Calculations on Ag_{Zr} in monoclinic zirconium dioxide (charge -2, spin 1/2, about C1 symmetry, nucleus: O with 3 Zr at 2.15 to 2.23 Å and 1 Ag at 2.21 Å, 2.21 Å from the atom with the most spin) with HSE06 yield a ¹⁷O principal hyperfine coupling constant (smallest in magnitude) of -30.3 MHz, an oxygen-17 hyperfine interaction tensor eigenvalue with the middle absolute value of -30.3 MHz, a principal component of A(¹⁷O) with the largest absolute value of -92.1 MHz and a core contribution to the ¹⁷O Fermi contact term of 17.0 MHz.
With HSE06, we obtain for the Hᵢ-Ca_{Ga} associate in monoclinic gallium(III) oxide (charge +1, spin 1/2, on the Ga site with 6 O at a mean 2.00 Å, about C1 symmetry, nucleus: O with 3 Ga at 1.84 to 1.98 Å, 2.78 Å from the atom with the most spin) a ¹⁷O principal hyperfine coupling constant (smallest in magnitude) of -2.27 MHz, an oxygen-17 hyperfine interaction tensor eigenvalue with the middle absolute value of -2.54 MHz, a principal component of A(¹⁷O) with the largest absolute value of -38.4 MHz and a core contribution to the ¹⁷O Fermi contact term of 9.99 MHz.
Calculations on the Cuᵢ-C_{O} associate in monoclinic hafnia (charge 0, spin 1/2, on the O site with 4 Hf at a mean 2.20 Å, about C1 symmetry, nucleus: O with 1 Cu at 1.98 Å and 3 Hf at 2.11 to 2.20 Å, 3.04 Å from the atom with the most spin) with HSE06 yield a ¹⁷O principal hyperfine coupling constant (smallest in magnitude) of -1.12 MHz, an oxygen-17 hyperfine interaction tensor eigenvalue with the middle absolute value of -1.41 MHz, a principal component of A(¹⁷O) with the largest absolute value of -11.8 MHz and a core contribution to the ¹⁷O Fermi contact term of 2.85 MHz.
With HSE06, we obtain for Al on Hf's site next to Ti on Hf's site in HfZrO4 (Pc) (polar orthorhombic phase, Hf and Zr in alternate (001) planes, charge -2, spin 1/2, about C1 symmetry, nucleus: O with 1 Ti at 2.07 Å, 1 Zr at 2.10 Å and 1 Hf at 2.13 Å, 2.07 Å from the atom with the most spin) a ¹⁷O principal hyperfine coupling constant (smallest in magnitude) of -0.21 MHz, an oxygen-17 hyperfine interaction tensor eigenvalue with the middle absolute value of 5.51 MHz, a principal component of A(¹⁷O) with the largest absolute value of 6.79 MHz and a core contribution to the ¹⁷O Fermi contact term of 0.21 MHz.